DFT results

[transition-state theory on ωB97M-V//r2SCAN+rVV10] methyl-modified amorphous SiO2 (SiOCH surrogate, 2.8 Si-CH3 and 1.4 OH groups/nm²) with O-H* converted to O-MoOF3* by MoOF4 through HF elimination, reaction MoOF3* + H2 → MoHOF2* + HF, 1.45 nm² cell, gas at 10 Pa (remark: not checked against measurements; one patch of a glass that a learned potential made; the reference surface relaxed to a lower form; the slab may have a lower form): log10 of the net rate per site in s⁻¹ at 150 °C, for this reaction in the absence of competing ones = -16.2, log10 of the net rate per site in s⁻¹ at 250 °C, for this reaction in the absence of competing ones = -12.6, log10 of the net rate per site in s⁻¹ at 350 °C, for this reaction in the absence of competing ones = -10.2, log10 of the net rate per site in s⁻¹ at 450 °C, for this reaction in the absence of competing ones = -8.5
[transition-state theory on optB88-vdW//r2SCAN+rVV10] pristine Ru(0001), reaction Hf(NO3)4 → HfN4O12* (with its ring open) at a full inhibitor layer of bis(dimethylamino)dimethylsilane (bound by SiMe2(NMe2)2 → SiC6H17N2* + ½ H2; 1.9 per nm²), less one molecule per cell,, 1.57 nm² cell, gas at 10 Pa (remark: not checked against measurements; an upper limit; other bonds change too; with estimated vibrations): log10 of the net rate per site in s⁻¹ at 150 °C, for this reaction in the absence of competing ones = 4.1, log10 of the net rate per site in s⁻¹ at 250 °C, for this reaction in the absence of competing ones = 4.0, log10 of the net rate per site in s⁻¹ at 350 °C, for this reaction in the absence of competing ones = 4.0
[transition-state theory on ωB97M-V//r2SCAN+rVV10] amorphous Al2O3 with 7.2 OH/nm², reaction C6H4N3* + H2 → benzotriazole + H* at a full inhibitor layer of benzotriazole (bound by benzotriazole + OH* → C6H4N3* + H2O; 3.6 per nm²), 1.11 nm² cell, gas at 10 Pa (remark: r2SCAN+rVV10 missed its lab check on layers' densities and losses; includes a surface proton's move; one patch of a glass that a learned potential made; other bonds change too; the loss may only thin the layer; the slab has a lower form): log10 of the net rate per site in s⁻¹ at 150 °C, for this reaction in the absence of competing ones = -16.6, log10 of the net rate per site in s⁻¹ at 250 °C, for this reaction in the absence of competing ones = -12.6, log10 of the net rate per site in s⁻¹ at 350 °C, for this reaction in the absence of competing ones = -10.2, log10 of the net rate per site in s⁻¹ at 450 °C, for this reaction in the absence of competing ones = -8.4
[transition-state theory on optB88-vdW//r2SCAN+rVV10] pristine W(110), reaction [C4H12NSi]* + MoCp2H2 → H* + [C4H12NSi]MoH(C5H5)2* (MoCp2H2 = bis(cyclopentadienyl)dihydridomolybdenum) at a full inhibitor layer of bis(dimethylamino)dimethylsilane (bound by SiMe2(NMe2)2 → SiC4H12N* + C2H6N*; 1.3 per nm²), 1.48 nm² cell, gas at 10 Pa (remark: not checked against measurements; from a constrained structure, not a true saddle; other bonds change too; with estimated vibrations): log10 of the net rate per site in s⁻¹ at 150 °C, for this reaction in the absence of competing ones = -26.7, log10 of the net rate per site in s⁻¹ at 250 °C, for this reaction in the absence of competing ones = -21.8, log10 of the net rate per site in s⁻¹ at 350 °C, for this reaction in the absence of competing ones = -18.4
[transition-state theory on r2SCAN+rVV10] a-Si3N4 with 4.3 NH2/nm² and 4.3 NH/nm², reaction [C2H3O2]* + HfCp2Cl2 → Cl* + [C2H3O2]Hf(C5H5)2Cl (HfCp2Cl2 = dichlorobis(cyclopentadienyl)hafnium) at a full inhibitor layer of acetic acid (bound by AcOH + NH2* → C2H3O2* + NH3; 4.3 per nm²), less one molecule per cell,, 1.16 nm² cell, gas at 10 Pa (remark: not checked against measurements; its edge-sharing tetrahedra may be unusually reactive; one patch of a glass that a learned potential made; the slab has a lower form; with estimated vibrations): log10 of the net rate per site in s⁻¹ at 150 °C, for this reaction in the absence of competing ones = -22.0, log10 of the net rate per site in s⁻¹ at 250 °C, for this reaction in the absence of competing ones = -18.3, log10 of the net rate per site in s⁻¹ at 350 °C, for this reaction in the absence of competing ones = -15.8
[transition-state theory on ωB97M-V//r2SCAN+rVV10] amorphous HfO2 with 6.7 OH per nm², reaction O-H* + HfCl4 → O-HfCl3* + HCl at a full inhibitor layer of bis(dimethylamino)dimethylsilane (bound by SiMe2(NMe2)2 + H* → SiC4H12N* + C2H7N; 1.7 per nm²), 1.19 nm² cell, gas at 10 Pa (remark: not checked against measurements; one patch of a glass that a learned potential made; other bonds change too; with estimated vibrations): log10 of the net rate per site in s⁻¹ at 150 °C, for this reaction in the absence of competing ones = -6.0, log10 of the net rate per site in s⁻¹ at 250 °C, for this reaction in the absence of competing ones = -2.4, log10 of the net rate per site in s⁻¹ at 350 °C, for this reaction in the absence of competing ones = 0.1